Formula & Symmetry & Functional & Computed smallest direct gap [eV] \\
\hline
LiCdI$_{3}$ & C2/m & HSE06+D3(BJ) & 3.556 \\